First-principles data

With GGA-PBE, we obtain for a neutral vacant As site (Va_As) (site 5 of 6) in AlGa2As3 (Pm) (24-atom cell, from the pure elements) a formation energy of 2.9 eV.
With DFT-LDA, we obtain for MoTaSe2Te2 (P3m1) (under +1.2% of biaxial strain in the (0001) plane) a D(E) averaged from about 0.4 eV below to about 0.4 eV above EF of 0.416 states/eV per atom.
Calculations on a sheet of Pt2SSe3 (P2/m) (1 layer) with PBE+D3(BJ) yield an E_vac − E_CBM of 4.5 eV.
With rVV10, we obtain for a (101) film of RbInTe2 (about 8 Å thick, with Cs for the outermost Rb) an E_vac − E_CBM of 3.2 eV.
Calculations on the (10-10) surface of Ta2NbC3 (P-3m1) (8.2 Å film) with GGA-PBE yield a D(E) averaged from about 0.2 eV below to about 0.2 eV above EF of 0.344 states/eV per atom.
With GGA-PBE, we obtain for TiZr2GeO8 (Pmmm) a volume per atom of 12 Å3/atom.
With GGA-PBEsol, we obtain for a neutral Zn vacancy (site 2 of 3) in Co2Zn11 (I-43m) (26-atom cell, Zn-rich) a formation energy of 0.9 eV.
With GGA-PBEsol, we obtain for HgCdSTe (P3m1) a lowest ω_opt(Γ) (< 0 if imaginary) of 21.65 1/cm.
Calculations on N substituting for O (N_O) (4-fold site) in Pt3PO4F3 (R3) (12.5% N) with GGA-PBE yield a lattice constant a of 11.50 Å, a c of 4.686 Å, an average nearest-neighbor distance at the doped site of 1.798 Å and a relative change in volume per atom of -1.127 %.
With AM05, we obtain for orthorhombic NiGe (Pnma) a D(E) averaged from about 0.4 eV below to about 0.4 eV above EF of 0.314 states/eV per atom.
Calculations on a neutral Co-on-Ni antisite defect (Co_Ni) (site 1 of 2) in NiCoSi4 (Imma) (24-atom cell, from the pure elements) with DFT-LDA (remark: doubtful: it includes the strain energy of another functional's geometry) yield a formation energy of -0.2 eV.
Calculations on a neutral P vacancy (site 4 of 5) in B6P5As (Cm) (36-atom cell) with WC (remark: doubtful) yield a total spin magnetic moment of the cell of 0.042 μ_B and a highest spin magnetic moment among all atomic sites of 0.002 μ_B.
With r²SCAN, we obtain for the (101) surface of AlTh2 (I4/mcm) (9.0 Å film) an E_surf of 1.3 J m-2.
With PET-OMat-S (machine-learned potential), we obtain for Zn5S4Te (I-4m2) a bulk modulus of 62 GPa.
Calculations on the (001) surface of rutile CrO2 (P42/mnm) (5.8 Å film) with GGA-PBE yield an ionization energy of 6.4 eV.
With optB88-vdW, we obtain for the (001) surface of monoclinic HfO2 (P21/c) (10.3 Å film) an ionization energy of 7.3 eV.